crystal & space group & theory & result \\
\hline
La3Ni4P4 & Immm & r2SCAN+rVV10 & r2SCAN+rVV10 work of adhesion W$_{ad}$ with Mg(0001) 1.72 J/m^2 \\
monoclinic SnSbTe$_3$ & P2$_1$/m & r2SCAN+rVV10 & r2SCAN+rVV10 work of adhesion W$_{ad}$ with Mg(0001) 1.23 J/m^2; interfacial energy γ with the magnesium (0001) surface calculated using r2SCAN+rVV10 -0.35 J/m^2; r2SCAN+rVV10 wetting ratio with Mg(0001) 0.868 \\